Simulation summary

Within HSE06+D3, Nb$_{3}$VO$_{10}$ in Pm is found to have an energy of mixing from V2O5 and Nb2O5 in the P21/m structure of 24.04 meV/atom.